Computed values

| Crystal | Symmetry | Case | Functional | Result |
|---|---|---|---|---|
| In2 Pt1 Y6 | P-62m | neutral interstitial oxygen, supercell of 27 atoms | r²SCAN | electronic density of states near the Fermi level (within about 0.4 eV) 1.068 states/eV per atom |
| ordered In0.5Al0.5P0.5Sb0.5(11-20) surface | P3m1 | 10.6 Å thick layer | GGA-PBEsol | IP 4.82 eV |
| F3 Na3 O3 W1 | R3 | neutral tungsten antisite on the sodium site (site 3 of 3), 30-atom host supercell, chemical potentials taken from the elemental phases | r²SCAN | formation energy 6.44 eV |
| ZrTaSn2S8 | P2/m | In substituting for Sn (site 2 of 2), 1 in 4 | HSE06+D3(BJ) | energy of substitution 0.23 eV |
| Ba1 Fe1 Mn1 P2(1 0 0) surface | I-4m2 | 7.6 Å thick layer | GGA-PBEsol | E_vac − EF 3.74 eV |
| Cu3 Pt4 Sn1 | I4/mmm | - | SevenNet-0 (machine-learned potential) | formation energy from the elements -0.28 eV atom⁻¹ |
| Cu4 Pd1 Pt5 | P4/mmm | - | r²SCAN | computed band-gap energy 0.00 eV |
| BeHg2PbS4 | P-42m | - | optB86b-vdW | volume per atom 24.3 Å3/atom |
| Ag2 F7 Sc1 Zn1 | Imm2 | copper substitutional on zinc, sublattice concentration 1/4 | LDA+U | computed maximum gap around the Fermi energy 1.659 eV; computed ε(lowest unoccupied) − ε(highest occupied) 1.659 eV |
| ordered Mg0.5Hg0.5Se(1 1 0) surface | I-42d | 6.4 Å thick layer | r²SCAN | IP 5.95 eV |
| ordered Cd0.2Hg0.8S0.4Se0.6(1 0 0) surface | Imm2 | 4.3 Å thick layer | GGA-PBEsol | E_surf 0.20 J/m^2 |
| CaMo2Ge2C | P4/mmm | N substituting for C, 1 in 4 | PET-OMat-S (machine-learned potential) | energy of substitution -1.27 eV |
| Sc1 Si1 Y1(1 0 0) surface | I4/mmm | 4.2 Å thick layer | r²SCAN | average nearest-neighbor distance 2.752 Å; z_max − z_min of the slab's atomic positions 3.021 Å; minimum distance between any two atoms 2.673 Å |
| ScSeCl | Pmmn | sheet, 3 layers | EV93 | orientationally averaged effective hole mass (harmonic average) 0.392 m₀ |
| Ca2 Mg1 Pd2(1 0 0) surface | Immm | 8.6 Å thick layer | HSE | E_vac − EF 3.16 eV |
| Co1 Mn1 Sn4(1 0 0) surface | I422 | 9.6 Å thick layer | GGA-PBEsol | net magnetic moment μ 0.54 μB per atom |